With r2SCAN, we obtain for orthorhombic Y2AuIn (Amm2) an Y 4d PDOS per atom integrated over occupied states of 2.0, a mean energy of the filled yttrium 4d states measured from the Fermi level of -1.97 eV, an Au 5d PDOS per atom integrated over occupied states of 9.5, a mean energy of the filled gold 5d states measured from the Fermi level of -4.90 eV, an In 5s PDOS per atom integrated over occupied states of 1.2 and a mean energy of the filled indium 5s states measured from the Fermi level of -5.81 eV.

Calculations on monoclinic CsBaNbO4 (P2_1/m) with r2SCAN+rVV10 yield an O 2p PDOS per atom integrated over occupied states of 5.0 and a mean energy of the filled oxygen 2p states measured from the valence band edge of -1.07 eV.

Calculations on Rb2AgBr2Cl2 (Pmm2) with r2SCAN+rVV10 yield a Cl 3p PDOS per atom integrated over occupied states of 5.6 and a mean energy of the filled chlorine 3p states measured from the valence band edge of -2.20 eV.

With r2SCAN, we obtain for L21 Co2NbGa a Ga 4p PDOS per atom integrated over occupied states of 2.6 and a mean energy of the filled gallium 4p states measured from the Fermi level of -3.62 eV.

Calculations on monoclinic Y8RuGa2 (C2/m) with r2SCAN yield an Y 4d PDOS per atom integrated over occupied states of 2.0, a mean energy of the filled yttrium 4d states measured from the Fermi level of -1.39 eV, a Ru 4d PDOS per atom integrated over occupied states of 7.5, a mean energy of the filled ruthenium 4d states measured from the Fermi level of -1.97 eV, a Ga 4s PDOS per atom integrated over occupied states of 1.2 and a mean energy of the filled gallium 4s states measured from the Fermi level of -6.36 eV.

With r2SCAN, we obtain for orthorhombic KBi3O4Cl2 (Amm2) an O 2p PDOS per atom integrated over occupied states of 5.0, a mean energy of the filled oxygen 2p states measured from the valence band edge of -2.06 eV, a Cl 3p PDOS per atom integrated over occupied states of 5.7 and a mean energy of the filled chlorine 3p states measured from the valence band edge of -1.41 eV.

With r2SCAN, we obtain for cubic Y3Bi5O12 (I-43m) an Y 4d PDOS per atom integrated over occupied states of 1.1, a mean energy of the filled yttrium 4d states measured from the valence band edge of -2.51 eV, a Bi 6s PDOS per atom integrated over occupied states of 1.6, a mean energy of the filled bismuth 6s states measured from the valence band edge of -7.99 eV, a Bi 6p PDOS per atom integrated over occupied states of 1.6 and a mean energy of the filled bismuth 6p states measured from the valence band edge of -2.95 eV.

Calculations on tetragonal SrIrPdGa2 (I-4m2) with r2SCAN yield an Ir 5d PDOS per atom integrated over occupied states of 8.2, a mean energy of the filled iridium 5d states measured from the Fermi level of -2.55 eV, a Pd 4d PDOS per atom integrated over occupied states of 9.3, a mean energy of the filled palladium 4d states measured from the Fermi level of -3.54 eV, a Ga 4s PDOS per atom integrated over occupied states of 1.3 and a mean energy of the filled gallium 4s states measured from the Fermi level of -6.72 eV.

With r2SCAN+rVV10, we obtain for monoclinic GeTeBr (C2/m) a Ge 4s PDOS per atom integrated over occupied states of 1.7, a mean energy of the filled germanium 4s states measured from the valence band edge of -7.51 eV, a Ge 4p PDOS per atom integrated over occupied states of 2.2, a Te 5s PDOS per atom integrated over occupied states of 1.8, a mean energy of the filled tellurium 5s states measured from the valence band edge of -11.38 eV and a Te 5p PDOS per atom integrated over occupied states of 3.9.

Calculations on Tl2AgIrCl6 (Fm-3m) with r2SCAN+rVV10 yield a Tl 6s PDOS per atom integrated over occupied states of 2.0, a mean energy of the filled thallium 6s states measured from the valence band edge of -3.91 eV, a Tl 6p PDOS per atom integrated over occupied states of 0.7, an Ag 4d PDOS per atom integrated over occupied states of 9.8, a mean energy of the filled silver 4d states measured from the valence band edge of -2.88 eV and an Ir 5d PDOS per atom integrated over occupied states of 7.4.

With r2SCAN, we obtain for Hf2FeIr (P4/mmm) a Hf 5d PDOS per atom integrated over occupied states of 3.0, a mean energy of the filled hafnium 5d states measured from the Fermi level of -2.94 eV, a Fe 3d PDOS per atom integrated over occupied states of 6.9, a mean energy of the filled iron 3d states measured from the Fermi level of -1.77 eV, an Ir 5d PDOS per atom integrated over occupied states of 7.9 and a mean energy of the filled iridium 5d states measured from the Fermi level of -3.66 eV.

Calculations on orthorhombic Cs2AuIF8 (Immm) with r2SCAN yield a F 2p PDOS per atom integrated over occupied states of 5.6 and a mean energy of the filled fluorine 2p states measured from the valence band edge of -3.65 eV.

Calculations on Ni8Pt2Si (C2/m) with r2SCAN yield a Ni 3d PDOS per atom integrated over occupied states of 8.8, a mean energy of the filled nickel 3d states measured from the Fermi level of -2.13 eV, a Pt 5d PDOS per atom integrated over occupied states of 9.0, a mean energy of the filled platinum 5d states measured from the Fermi level of -3.94 eV, a Si 3p PDOS per atom integrated over occupied states of 3.1 and a mean energy of the filled silicon 3p states measured from the Fermi level of -5.11 eV.

Calculations on monoclinic Cs4Rb3AgF8 (C2/m) with r2SCAN yield a Cs 5p PDOS per atom integrated over occupied states of 5.9, a mean energy of the filled cesium 5p states measured from the valence band edge of -6.81 eV, a Rb 4p PDOS per atom integrated over occupied states of 6.0, a mean energy of the filled rubidium 4p states measured from the valence band edge of -8.87 eV, an Ag 4d PDOS per atom integrated over occupied states of 10 and a mean energy of the filled silver 4d states measured from the valence band edge of -0.97 eV.

Calculations on tetragonal Pd5InAs (P4/mmm) with r2SCAN yield an As 4s PDOS per atom integrated over occupied states of 1.6, a mean energy of the filled arsenic 4s states measured from the Fermi level of -12.47 eV, an As 4p PDOS per atom integrated over occupied states of 3.5 and a mean energy of the filled arsenic 4p states measured from the Fermi level of -4.95 eV.

Calculations on orthorhombic CsYbI3 (Pnma) with r2SCAN+rVV10 yield a Cs 5p PDOS per atom integrated over occupied states of 6.0, a mean energy of the filled cesium 5p states measured from the valence band edge of -10.24 eV, an Yb 5d PDOS per atom integrated over occupied states of 1.5, an Yb 4f PDOS per atom integrated over occupied states of 14, a mean energy of the filled ytterbium 4f states measured from the valence band edge of -0.07 eV and an I 5p PDOS per atom integrated over occupied states of 5.4.

With r2SCAN, we obtain for cubic FrVN2 (Fd-3m) a V 3d PDOS per atom integrated over occupied states of 3.2, a mean energy of the filled vanadium 3d states measured from the valence band edge of -3.34 eV, a N 2p PDOS per atom integrated over occupied states of 4.1 and a mean energy of the filled nitrogen 2p states measured from the valence band edge of -2.69 eV.

With r2SCAN, we obtain for trigonal MgNi2In2 (P-3m1) a Ni 3d PDOS per atom integrated over occupied states of 9.0, a mean energy of the filled nickel 3d states measured from the Fermi level of -1.52 eV, an In 5s PDOS per atom integrated over occupied states of 1.2, a mean energy of the filled indium 5s states measured from the Fermi level of -5.97 eV, an In 5p PDOS per atom integrated over occupied states of 2.5 and a mean energy of the filled indium 5p states measured from the Fermi level of -3.09 eV.

With r2SCAN, we obtain for ErZnAsO (P4/nmm) an As 4p PDOS per atom integrated over occupied states of 4.5, a mean energy of the filled arsenic 4p states measured from the valence band edge of -2.82 eV, an O 2p PDOS per atom integrated over occupied states of 4.9 and a mean energy of the filled oxygen 2p states measured from the valence band edge of -4.58 eV.

Calculations on trigonal CeSiBO5 (P3_1) with r2SCAN+U yield a Ce 5d PDOS per atom integrated over occupied states of 1.0, a mean energy of the filled cerium 5d states measured from the valence band edge of -5.19 eV, a Ce 4f PDOS per atom integrated over occupied states of 1.2, a mean energy of the filled cerium 4f states measured from the valence band edge of -0.24 eV, a Si 3p PDOS per atom integrated over occupied states of 0.9 and a mean energy of the filled silicon 3p states measured from the valence band edge of -6.48 eV.

With r2SCAN, we obtain for tetragonal Y4CO2N (I4/mmm) an Y 4d PDOS per atom integrated over occupied states of 1.6, a mean energy of the filled yttrium 4d states measured from the Fermi level of -3.74 eV, a C 2p PDOS per atom integrated over occupied states of 3.4, a mean energy of the filled carbon 2p states measured from the Fermi level of -2.22 eV, an O 2p PDOS per atom integrated over occupied states of 4.9 and a mean energy of the filled oxygen 2p states measured from the Fermi level of -6.08 eV.

Calculations on monoclinic LiSrAmTeO6 (Pc) with r2SCAN yield an Am 6d PDOS per atom integrated over occupied states of 1.1, a mean energy of the filled americium 6d states measured from the valence band edge of -4.17 eV, an Am 5f PDOS per atom integrated over occupied states of 6.2, a mean energy of the filled americium 5f states measured from the valence band edge of -0.72 eV, a Te 5s PDOS per atom integrated over occupied states of 0.7 and a mean energy of the filled tellurium 5s states measured from the valence band edge of -10.39 eV.

Calculations on tetragonal Li2Ag2Au2InAl (P-4m2) with r2SCAN yield an Ag 4d PDOS per atom integrated over occupied states of 9.8, a mean energy of the filled silver 4d states measured from the Fermi level of -5.31 eV, an Au 5d PDOS per atom integrated over occupied states of 9.7, a mean energy of the filled gold 5d states measured from the Fermi level of -5.02 eV, an In 5s PDOS per atom integrated over occupied states of 1.4 and a mean energy of the filled indium 5s states measured from the Fermi level of -5.98 eV.

With r2SCAN, we obtain for SbP4O12 (C2/c) a Sb 5s PDOS per atom integrated over occupied states of 1.3, a mean energy of the filled antimony 5s states measured from the Fermi level of -7.93 eV, a Sb 5p PDOS per atom integrated over occupied states of 1.1, a mean energy of the filled antimony 5p states measured from the Fermi level of -8.14 eV, a P 3p PDOS per atom integrated over occupied states of 1.0 and a mean energy of the filled phosphorus 3p states measured from the Fermi level of -7.31 eV.

Calculations on monoclinic CaPTe3 (P2_1/c) with r2SCAN+rVV10 yield a P 3p PDOS per atom integrated over occupied states of 3.2, a mean energy of the filled phosphorus 3p states measured from the valence band edge of -5.53 eV, a Te 5s PDOS per atom integrated over occupied states of 1.9, a mean energy of the filled tellurium 5s states measured from the valence band edge of -10.42 eV, a Te 5p PDOS per atom integrated over occupied states of 4.5 and a mean energy of the filled tellurium 5p states measured from the valence band edge of -1.97 eV.

With r2SCAN, we obtain for tetragonal LaTiNbGe2 (I-4m2) a La 5d PDOS per atom integrated over occupied states of 2.1, a mean energy of the filled lanthanum 5d states measured from the Fermi level of -2.32 eV, a La 4f PDOS per atom integrated over occupied states of 0.2, a mean energy of the filled lanthanum 4f states measured from the Fermi level of -1.47 eV, a Ti 3d PDOS per atom integrated over occupied states of 2.8 and a mean energy of the filled titanium 3d states measured from the Fermi level of -1.26 eV.

Calculations on trigonal CsFeMo2O8 (P-3m1) with r2SCAN+U yield an O 2p PDOS per atom integrated over occupied states of 4.8 and a mean energy of the filled oxygen 2p states measured from the valence band edge of -1.85 eV.

Calculations on Y12ScIn3 (P4/mmm) with r2SCAN yield an In 5p PDOS per atom integrated over occupied states of 2.6 and a mean energy of the filled indium 5p states measured from the Fermi level of -1.63 eV.

Calculations on tetragonal PrBiCu2O2Se2 (P4mm) with r2SCAN yield a Cu 3d PDOS per atom integrated over occupied states of 9.8, a mean energy of the filled copper 3d states measured from the valence band edge of -2.00 eV, an O 2p PDOS per atom integrated over occupied states of 4.9, a mean energy of the filled oxygen 2p states measured from the valence band edge of -4.17 eV, a Se 4p PDOS per atom integrated over occupied states of 4.9 and a mean energy of the filled selenium 4p states measured from the valence band edge of -3.52 eV.

With r2SCAN+rVV10, we obtain for monoclinic Sr2CdSnCl8 (P2/m) a Cd 4d PDOS per atom integrated over occupied states of 10, a mean energy of the filled cadmium 4d states measured from the valence band edge of -7.53 eV, a Sn 5s PDOS per atom integrated over occupied states of 2.0, a mean energy of the filled tin 5s states measured from the valence band edge of -4.37 eV, a Sn 5p PDOS per atom integrated over occupied states of 1.3 and a Cl 3p PDOS per atom integrated over occupied states of 5.7.

With r2SCAN+U, we obtain for orthorhombic PbMgMn2F8 (Cmmm) a Pb 6s PDOS per atom integrated over occupied states of 1.9, a mean energy of the filled lead 6s states measured from the valence band edge of -5.22 eV, a Pb 6p PDOS per atom integrated over occupied states of 0.6, a mean energy of the filled lead 6p states measured from the valence band edge of -4.75 eV, a Mn 3d PDOS per atom integrated over occupied states of 5.1 and a mean energy of the filled manganese 3d states measured from the valence band edge of -1.73 eV.

With r2SCAN+rVV10, we obtain for triclinic C19H8AuCl10Tl (P-1) a Tl 6s PDOS per atom integrated over occupied states of 2.0, a mean energy of the filled thallium 6s states measured from the valence band edge of -3.94 eV, a Tl 6p PDOS per atom integrated over occupied states of 0.7, a mean energy of the filled thallium 6p states measured from the valence band edge of -3.03 eV, an Au 5d PDOS per atom integrated over occupied states of 9.5 and a mean energy of the filled gold 5d states measured from the valence band edge of -2.27 eV.